Computed values

Compound & System & Functional & Remark & Quadrupole coupling C_Q of ¹⁷O [MHz] \\
\hline
InGaZnO$_4$ (amorphous, quench rate = 270 K/ps) & O atom (bonded to 1 In and 3 Ga at 1.86 to 2.20 Å), pristine, quenched model 2 & r²SCAN with semicore states & such values missed their lab check; a learned potential made the glass & 2.56 \\